DFT results

[r²SCAN on r²SCAN+rVV10 geometries] SiO2 (amorphous, 4.1 surface F per nm²), Mo atom (bonded to 4 N) of intact adsorbed Mo(NtBu)2(NMe2)2, coverage = 0.69/nm2 (remark: one small patch, and a learned potential made the glass; the surface is metastable, as it has a lower form): Bader atomic charge q(Mo) in the electronic ground state = 2.21 e, Bader charge on Mo in the core-hole state, including the charge of the hole = 1.87 e, number of electrons gained by the adsorbate on core-hole formation from Bader analysis, which overestimates the charge transfer = 0.07
[r²SCAN on r²SCAN+rVV10 geometries] bare Mo(110) slab, surface Mo atom (bonded to 10 Mo, and to C of the adsorbate; level with the adsorbate-free surface's top heavy atom; one of 3 alike) beside intact adsorbed Mo(C6H6)2, coverage = 0.89/nm2 (remark: partly dissociated, with a bond stretched by over 18%): Bader atomic charge q(Mo) in the electronic ground state = 0.17 e, Bader charge on Mo in the core-hole state, including the charge of the hole = -0.28 e, spread of the Mo 3d5/2 initial-state shifts across like atoms (highest minus lowest) = 0.17 eV
[r²SCAN] molybdenum interstitial in amorphous MgAl2O4, q = +1, ensemble mean over amorphous models, lowest-energy site in each (remark: a learned potential made the glass): net Bader charge of Mo = 0.74 e, net spin magnetization = 4 μ_B
[r²SCAN] an extra Mo atom in amorphous ZrSiO4, charge +5, mean over cells' lowest sites (remark: a learned potential made the glass): net Bader charge of Mo = 2.58 e, net spin magnetization = 1 μ_B